Calculated properties

At the r2SCAN+rVV10 level, Bi₂IrTe₅ in P2₁/m, #11 shows a net moment of 0.00 μB/atom.

According to r2SCAN+rVV10, CuAg₂P in P1, #1 has a net moment of 0.00 μB/atom.

According to r2SCAN, Co₃Ni₃Cu in P4/nmm, #129 has a density of 9.20 g/cm³, an energy above competing phases of 27 meV/atom, a cohesive energy of 4.57 eV/atom and a states at Fermi level of 0.73 per eV per atom.

At the r2SCAN+DMFT at 600 K level, TiNb₂O₆ in P321, #150 shows a magnetic ions' share of the states at the poorer edge of the gap by DMFT, taken as 0 if there is no gap or a wide band sets it of 0.00 %.

At the r2SCAN+rVV10 level, CuNi₄Se₅ in C2/m, #12 shows a net moment of 0.00 μB/atom.

At the r2SCAN level, Ga5P3Se2S in Pmm2 shows an energy of formation of -0.62 eV/atom.

At the r2SCAN+U level, W₂Si₂O₇ in C2/m, #12 shows a volume of 11.8 Å³/atom.

At the r2SCAN level, a (210)-oriented surface of NaBaAlWO₆ in P4₂/mmc, #131 shows a surface energy of 1.09 J/m2.